Calculations on Sr₂MgIn₂ (P4/mbm, No. 127) with DFT (PBEsol) yield a density of electronic states g(E) within roughly 0.4 eV on either side of the Fermi level of 0.839 states/eV per atom.